When Li as an interstitial at the interface of Si0.5Ge0.5 on Si(111) (0.65×10¹⁴ per cm²) is calculated with r²SCAN (remark: the alloy is an ordered stand-in), the segregation energy from bulk Si is -0.04 eV and the energy of segregation to the interface from within Si0.5Ge0.5 is 0.02 eV.
We ran r2SCAN+rVV10 with HSE06 band edges on Pm-3m MgAg(110) on P63/m Si3N4(10-10) (remark: this method failed a lab check: a barrier's change between two metals on one substrate) and found that its n-type Schottky barrier is 3.89 eV and its p-type Schottky barrier is 1.90 eV.
We ran r2SCAN+rVV10 on Pca21 HfO2(210) on Fm-3m Pt(111) (remark: this method missed its lab check) and found that its bulk static ε_zz of the film material (z along the film normal) is 19.4 and its surface-normal component of the film material's bulk electronic dielectric tensor is 4.71.
When O in an interstitial site at the interface between PtSi(110) and the Si0.5Ge0.5(111) substrate (2D concentration of 1.25×10¹⁴ atoms per cm²) is calculated with HSE (remark: another sort of site lies lower; an idealized interface; the same calculation in r2SCAN failed its lab check), the energy change on moving from the main interface site to an interstitial site in the interior of Si0.5Ge0.5 is 0.99 eV, the E_rel of the interface interstitial vs. the main interface site is 0.00 eV and the energy change on moving from the main interface site to an interstitial site in the interior of PtSi is 3.34 eV.